Simulation summary

r2SCAN with HSE06 band edges run on Li8N2Te (space group I41md, no. 109), substitutional vanadium impurity at the Li site, 8b position, fractional coordinates 0, 0.15, 0.18 finished: number of unpaired electrons in the +4 charge state = 0.00, number of unpaired electrons in the +3 charge state = 1, number of unpaired electrons in the 0 charge state = 4
r2SCAN+rVV10 run on Bi2AlSe2BrCl4 (space group P-1), (010) surface, ending in half a plane of Br over Cl, from the bulk band edges finished: ionization energy = 6.43 eV
r2SCAN with HSE06 band edges run on post-perovskite MgGeO3 (space group Cmcm, no. 63), F_{O} defect, 4c position, (x, y, z) = (0, 0.92, 0.25), growth chemical potentials minimizing the defect's E_form (remark: further charges may be stable) finished: energy of defect formation with the Fermi level at the gap centre = 0.06 eV
r2SCAN with HSE06 band edges run on Bi2SrO6 (space group P-31m, no. 162), O_{i} defect finished: number of unpaired electrons in the +3 charge state = 1, number of unpaired electrons in the +2 charge state = 0.00, number of unpaired electrons in the +1 charge state = 1, number of unpaired electrons in the 0 charge state = 0.00